Simulation summary

crystal; space group; case; method; average transverse strain [%]
GaAl2N3; P3m1; uniaxial [0001] strain of +2%; GGA-PBEsol; -0.306